First-principles data

[r2SCAN+rVV10] Ir(111)-(2×2)-O (θ = 1/4, fcc sites), O atom (bonded to H and C, and to Ir of the surface; donating an H bond to O) of intact adsorbed MeOH, at a coverage of 0.98/nm²: oxygen–hydrogen bond length = 0.97 Å, oxygen–carbon bond length = 1.45 Å, bond length between adsorbate O and surface Ir = 2.20 Å, H···acceptor distance of the hydrogen bond donated to O = 2.15 Å, height along the surface normal, measured from the adsorbate-free slab's topmost heavy atom = 1.0 Å
[RPA@PBEsol//r2SCAN+rVV10] clean monoclinic ZrO2(-111) substrate after PH3 adsorption, molecular adsorption, coverage 0.75 nm⁻² (remark: not checked against measurements): binding energy to the surface (negative if bound) = -0.63 eV